Calculations on a Cl atom (bonded to Zr) of intact adsorbed ZrCl4 on pristine (001) facet of m-HfO2 (areal coverage of 0.95 per square nanometer) with r²SCAN ΔSCF on r²SCAN+rVV10 geometries (remark: its lab check passed, but had no case like this; the surface is metastable, as it has a lower form; partly dissociated, with a bond stretched by over 18%; a bond of the surface opens) yield a Cl 2p3/2 binding energy (referenced to the vacuum level of the adsorbate-free surface, calibrated to one measured line) of 203.70 eV.